Computed values

Rh2Ni2Mg3In (space group Fmmm) was studied in RPA@r2SCAN, where its mixing energy relative to RhNiMg2 and RhNiIn2 in the P4/mmm structure equals -50.91 meV atom⁻¹.